At the DD-RSH-CAM level, interstitial F (Fᵢ) in HZO (HfZrO₄) (P2₁) (ordered phase of the alloy) (remark: a lower state may be missing; the guest may have taken a host atom's site; the carriers may be the host's own; a charge may not be stable; a further charge may be stable; this method missed its lab check) shows a most positive thermodynamically stable charge state of 2 e.
At the r2SCAN+rVV10 with HSE06 band edges level, a K atom occupying an As lattice site (KAs) in α-arsenic selenide (4e position, CN = 3 (Se), average neighbour distance 2.42 Å) (remark: a further charge may be stable) shows a most positive thermodynamically stable charge state of 0.00 e and a lower end of the stable charge-state range of -2 e.
According to r2SCAN+rVV10 with HSE06 band edges, an Er atom occupying a Sb lattice site (ErSb) in orthorhombic antimony sulfide (4c Wyckoff site, 5 S neighbors, mean distance 2.70 Å) (remark: a lower state may be missing; a further charge may be stable) has a most positive thermodynamically stable charge state of 2 e and a lower end of the stable charge-state range of -2 e.
At the HSE06 hybrid DFT level, interstitial Fe in zinc-blende GaSb (F-43m) (remark: a lower state may be missing; a further charge may be stable; this method missed its lab check) shows a most positive thermodynamically stable charge state of 1 e and a lower end of the stable charge-state range of 0.00 e.